First-principles data

ωB97M-V//PBE0-D3(BJ) gives gaseous Cr(dmap)3 (dmap: 1-dimethylamino-2-propoxo) a ground-state spin multiplicity of 4.
rev-vdW-DF2 predicts that the reaction CH3C(C)CH* → CH3CC* + CH* on Si-terminated Mo3Si(110) has a C-C distance in the transition state (breaking bond) of 2.06 Å, a magnitude of the transition state's imaginary frequency (rigid slab) of 302 cm-1, a net Bader charge on the adsorbate in the transition state of -2.26 e and a zero-point correction to the forward barrier of -0.12 eV.
LDA gives wurtzite AlN alloyed with Ca and Si at 8.33% and 8.33% of the cation sites, respectively ((0001) growth plane, 0% biaxial strain, disorder represented by a single quasi-random Al40Ca4Si4N48 supercell) (remark: the same calculation in r2SCAN+rVV10 missed its lab check) an optical permittivity perpendicular to c of 4.65 and an optical permittivity along c of 4.84.
scalar-relativistic r2SCAN gives an isolated system of one neutral silver atom and one neutral gold atom (state: lowest found, ratio: interaction energy / unscreened nuclear repulsion energy) (remark: not checked against measurements) a screening function (1.5 Å apart) of 0.000921, a screening function (1.6 Å apart) of 0.000610, a screening function (1.8 Å apart) of 0.000224, a screening function (2 Å apart) of 3.02e-05, a screening function (2.2 Å apart) of -6.1e-05 and a screening function (2.4 Å apart) of -9.84e-05.
PBEsol (partly with r2SCAN force constants) + T-matrix and Boltzmann transport predicts that a Ge dopant on an Al site in AlN (+1 charge state, excluding phonon scattering by free carriers, isotropic average) (remark: the same calculation in r2SCAN missed its lab check on dopants that give free carriers; the defect's scattering is probably a little low) has a lattice thermal conductivity at 300 K (1e17 defects/cm³) of 312 W/(m K), a lattice thermal conductivity at 300 K (1e18 defects/cm³) of 309 W/(m K), a lattice thermal conductivity at 300 K (1e19 defects/cm³) of 279 W/(m K), a lattice thermal conductivity at 300 K (1e20 defects/cm³) of 173 W/(m K) and a lattice thermal conductivity at 300 K (1e21 defects/cm³) of 63.8 W/(m K).
RPBE on r2SCAN geometries predicts that lanthanum on a platinum site at a coherent twin boundary (CTB) on (111) in Pt [Fm-3m] (remark: not checked against measurements) has a segregation energy (on the site nearest the fault plane, negative if bound) of -0.184 eV and a segregation energy (on the lowest site near the fault, negative if bound) of -0.252 eV.
HSE06 on r2SCAN+rVV10 geometries predicts that MgO (rock salt) (I4/mmm film in (001) orientation, strained -1% along both in-plane directions) (remark: not checked against measurements) has a calculated band gap of 6.79 eV.
transition-state theory on r2SCAN+rVV10 predicts that bis(ethylcyclopentadienyl)ruthenium adsorbed on a full inhibitor layer of butylamine (bound by BuNH2 → C4H10N* + ½ H2; 2.5 per nm²) on Ru(0001) (clean surface) (1.57 nm² supercell, gas pressure 10 Pa) (remark: not checked against measurements; with estimated vibrations) has a log10 of the equilibrium fractional coverage by the intact molecule, ignoring reactions (250 °C) of -6.5.
r2SCAN+rVV10 gives N2 adsorbed on 4H-SiC(0001), with one OH on each top Si atom (coverage 1.02 per nm², intact) (remark: not checked against measurements; an idealized termination) an adsorption energy (negative if bound) of -0.11 eV.
ωB97M-V/SMD//B3LYP-D4 with 12 explicit outer waters plus a DLPNO-CCSD(T) correction found without them predicts that the aqueous equilibrium [MoO2(OH)2(H2O)] + C7H6O3 ⇌ [MoO2(C7H5O3)(OH)(H2O)] + H2O (ligand, in any protonation state: salicylate) (remark: not checked against measurements, and ωB97M-V/SMD's mean absolute error on binding constants is 1.8 log units) has a log10 of the equilibrium constant at 25 °C of 7.8.
r²SCAN gives near-interfacial V_O in an amorphous Al2O3/InGaZnO4 bilayer, both layers amorphous (at a depth of 1.4 Å in amorphous Al2O3 from interface 2, 3-fold coordinated by Al) (remark: one site in one model; shallow levels aren't counted; a nearby site is lower; a lower state of another sort isn't counted; a lower structure may be missing) a stable charge across the gap of amorphous InGaZnO4 of 2 e.
rev-vdW-DF2 gives the surface reaction Al(C2H5)Br_ads → AlBr_ads + C2H5_ads on Al3Ta(110), Al termination (remark: the saddle has no imaginary mode on a rigid slab) a Al-C distance in the transition state (breaking bond) of 3.47 Å, a net Bader charge on the adsorbate in the transition state of -1.02 e and a zero-point correction to the forward barrier of -0.02 eV.
transition-state theory on r2SCAN+rVV10 (no better than guessing on published processes) predicts that the initial uptake of tetrakis(dimethylamido)zirconium with no inhibitor on clean Cu(111) vs. amorphous SiO2 with 4.1 OH/nm² (precursor partial pressure 10 Pa) (remark: this method missed its lab check on sticking probabilities; first steps on ideal surfaces, not a film's selectivity; one patch of a glass that a learned potential made; the slab has a lower form; this approach missed its lab check on selectivity; uptake on Cu(111) may be too high; uptake on SiO2 may be too high) has a log10 of the uptake rate on Cu(111) over that on SiO2 (150 °C) of 0.0, a log10 of the uptake rate on Cu(111) over that on SiO2 (250 °C) of 0.0 and a log10 of the uptake rate on Cu(111) over that on SiO2 (350 °C) of 0.0.
PBE0-D3(BJ) gives the gas-phase reaction Mo(CO)5(N2) → Mo(CO)4(N2) + CO a Mo-C distance to the leaving ligand in the reactant of 2.049 Å, a total Wiberg-Mayer bond order to the leaving ligand of 0.80, a relaxed force constant of the bond that breaks of 201 N/m, a Bader charge on the leaving ligand in the reactant of -0.23 e and an electronic dissociation energy to unrelaxed fragments of 188 kJ/mol.
PBEsol gives the bcc Ta(110) / C54 TiSi2(001) junction (stack reads bottom to top, 10-to-4 surface-cell matching with strain ≤ 0.9%, crystal-to-crystal rotation of close-packed rows 4°, lattice constants a < b < c) (remark: the same calculation in r2SCAN missed its lab check; an idealized interface) a work of adhesion (between the lower Ta and the upper TiSi2) of 4.34 J/m².
transition-state theory on rev-vdW-DF2//r2SCAN+rVV10 predicts that the reaction Si-H* + Hf(MeCp)2Me2 → Si-Hf(MeCp)2Me* + CH4 (Hf(MeCp)2Me2 = dimethylbis(methylcyclopentadienyl)hafnium) on Si(100)-(2×1):H with one H per dimer atom (1.18 nm² supercell, gas pressure 10 Pa) (remark: this method missed its lab check on sticking probabilities) has a log10 of the reverse rate constant in s⁻¹ (250 °C) of -5.8 and a log10 of the reaction probability per collision (250 °C) of -10.6.
transition-state theory on HSE06-D3(BJ)//r2SCAN+rVV10 predicts that the reaction N-H* + HfCp(OMe)3 → N-Hf(OMe)3* + CpH (HfCp(OMe)3 = (cyclopentadienyl)trimethoxohafnium) on NH2/NH-terminated amorphous Si3N4 (4.3 NH2/nm², 4.3 NH/nm²) (1.16 nm² supercell, gas pressure 10 Pa) (remark: r2SCAN+rVV10 missed its lab check on sticking probabilities; its edge-sharing tetrahedra may be unusually reactive; one patch of a glass that a learned potential made; the slab has a lower form; with estimated vibrations) has a log10 of the net rate per site in s⁻¹, ignoring competing reactions (150 °C) of -4.1, a log10 of the net rate per site in s⁻¹, ignoring competing reactions (250 °C) of -4.4, a log10 of the net rate per site in s⁻¹, ignoring competing reactions (350 °C) of -4.6 and a log10 of the net rate per site in s⁻¹, ignoring competing reactions (450 °C) of -4.7.
r²SCAN predicts that a Si DB (SiO2≡Si•) near the SiO2/strained Si0.75Ge0.25(110) interface (Si0.75Ge0.25 lattice-matched to Si) (1.4 Å into the amorphous SiO2 from interface 1, total charge 0, reaction: Si• + HF → Si-F + H) (remark: one path at one site in one model; not checked against measurements) has a forward barrier of 0.78 eV, a reverse barrier of 1.73 eV and a reaction energy (final less initial state) of -0.95 eV.
PBE0-D3(BJ)//ωB97X-D3(BJ) gives the gas-phase ion-pair formation e⁻ + Pt(PMe3) → Pt⁻ + PMe3⁺ + e⁻ (remark: not checked against measurements; includes a large, rough spin-orbit shift) a thermochemical threshold energy at 0 K of 8.88 eV.
ωB97X-D3(BJ) predicts that gaseous Si(iPr)F2⁺ (singlet, cation of: difluoro(isopropyl)silicon) has a Hirshfeld charge on the Si atom of 0.90 e, a Hirshfeld charge on the isopropyl ligand of 0.30 e and a Hirshfeld charge on each F atom of -0.10 e.
LAK on r2SCAN geometries gives an O atom (bonded to 1 In, 1 Ga and 2 Zn; 2.52 Å from the defect) at an O vacancy (charge +2; the missing O was bonded to 2 Ga and 2 Zn; nearest metals Ga at 2.1 Å, Zn at 2.2 Å, Zn at 2.3 Å, Ga at 2.3 Å and In at 3.4 Å) in melt-quenched amorphous InGaZnO4 (quench rate 3 K/ps) (remark: such values missed their lab check; a learned potential made the glass) a quadrupole coupling C_Q of ¹⁷O of 1.03 MHz.
r2SCAN-D4//ωB97X-D3(BJ) gives the gas-phase ion-pair formation e⁻ + TiCl3(NHMe) → TiCl3⁻ + NHMe⁺ (rearranged) + e⁻ (remark: not checked against measurements) a thermochemical threshold energy at 0 K of 7.69 eV.
transition-state theory on r2SCAN+rVV10 gives the reaction Si-CH3 + HBr → Si-Br + CH4 of one molecule with one Si-CH3 bond in hydrogenated amorphous silicon carbonitride (SiCN:H) with 39% H (modelled as Si36N22C28H54) (at one 1.87 Å bond picked as typical, with the attacked Si bonded to 1 H and 3 C, and the leaving C to 3 H and 1 Si at angles of 105°, 113° and 114° to the bond) (remark: not checked against measurements; the glass is a bond-switching model; a higher saddle may lie on the way; no tunnelling or back reaction) a log10 of the prefactor in s⁻¹ (including the zero-point term, 25 °C) of 12.6, a log10 of the rate constant in s⁻¹ (once the molecule is beside the bond, 400 °C) of 4.2, a log10 of the rate per bond in s⁻¹ (in equilibrium with the gas at 1 bar, 400 °C) of -2.0, a log10 of the prefactor in s⁻¹ (including the zero-point term, 400 °C) of 12.4, a log10 of the rate constant in s⁻¹ (once the molecule is beside the bond, 900 °C) of 7.6 and a log10 of the rate per bond in s⁻¹ (in equilibrium with the gas at 1 bar, 900 °C) of 1.3.
r2SCAN+rVV10 on r2SCAN geometries predicts that a single interstitial Mo atom in a-AlN (for q = 0, averaged over cells with only the lowest-energy site of each counted) (remark: not checked against measurements; a learned potential made the glass) has a solution energy (against bulk Mo) of 3.41 eV and a solution energy (against a free Mo atom) of -2.58 eV.
optB86b-vdW predicts that the MoS2 monolayer supported on a polar α-In2Se3-like Al2Se3 monolayer (2×2 on √3×√3 R30°, polar layer lattice-matched by strain and polarized toward MoS2, contact on its tetrahedral side) (remark: not checked against measurements) has a valence band maximum relative to the vacuum above of -4.623 eV and a conduction band minimum relative to the vacuum above of -4.353 eV.
DLPNO-CCSD(T)/CBS//B3LYP-D4 plus ωB97M-V/SMD solvation predicts that the aqueous-phase reaction of OH⁻ with SiH(OH)2-SiH3 (Si cluster model) that breaks the Si-Si bond (plus 3 explicit H2O, etchant conc. 1 M, proceeding associatively) (remark: this method missed its lab check) has a Gibbs energy of the product complex relative to the separated reactants (25 °C) of -123.3 kJ/mol.
r²SCAN predicts that an O atom (bonded to 2 In and 2 Ga; to 2 In and 1 Ga without the defect; 2.51 Å from the defect) at an O vacancy holding two H (charge 0; as two H on metals; the missing O was bonded to 1 In and 2 Ga; nearest metals Ga at 1.9 Å, Ga at 2.0 Å, In at 2.3 Å, In at 3.2 Å and Ga at 3.2 Å) in non-crystalline In-Ga oxide of metal composition In:Ga = 3:1 (remark: not checked against measurements; a learned potential made the glass; with the core hole its sign may differ) has an initial-state O 1s binding-energy shift (relative to its element's mean in the defect-free film) of 0.34 eV and an initial-state O 1s binding-energy shift (relative to the same atom without the defect) of 0.43 eV.
PBEsol predicts that the Σ27 (115)[1-10] symmetric tilt grain boundary in fluorite NiSi2 (remark: not checked against measurements) has a work of separation of 2.77 J/m².
B3LYP-D4/C-PCM gives the first-formed intermediate in the aqueous reaction of OH⁻ with the SiO2 model cluster SiF3-OSiH3 that breaks the silicon–oxygen bond (3 further explicit waters, etchant at 1 mol/L, associative path; at this point: adduct) a Si-O distance (bond to the leaving group) of 1.681 Å.
HSE06 on r2SCAN geometries gives an H atom (neighbours Ga at 1.68 Å (which has 4 O), In at 2.01 Å (5 O); nearest O at 2.50 and 2.54 Å) at an O vacancy holding two H (charge 0; as two H on metals; the missing O was bonded to 1 In and 3 Ga; nearest metals Ga at 2.1 Å, Ga at 2.1 Å, In at 2.3 Å, Ga at 2.8 Å and In at 3.5 Å) in amorphous In-Ga oxide (In:Ga = 1:5) (remark: such values missed their lab check, which had only other elements; a learned potential made the glass) a quadrupole coupling C_Q of ²H of 0.082 MHz and a field-gradient asymmetry η of 0.01.
LAK on r2SCAN geometries predicts that a Zn atom (neighbours O at 1.90, 1.92, 1.96 and 2.40 Å; nearest metal Ga at 2.96 Å; 4.17 Å from the defect) at an O vacancy holding one H (charge 0; as H on metal; the missing O was bonded to 2 Ga and 1 Zn; nearest metals Ga at 1.8 Å, Zn at 2.0 Å, Ga at 2.4 Å, Zn at 2.5 Å and Zn at 3.1 Å) in amorphous 1:3:6 indium-gallium-zinc oxide (remark: a learned potential made the glass; it may ionize in a larger cell; this form is never the stable one in HSE06) has a net s spin on the atom (in its PAW sphere) of 0.004 electrons, a net p spin on the atom (in its PAW sphere) of 0.003 electrons and a net d spin on the atom (in its PAW sphere) of 0.001 electrons.
ωB97X-D3(BJ) gives gaseous RuCl(OH)⁻ (quartet, anion of: chloro(hydroxo)ruthenium) a zero-point energy of 0.341 eV.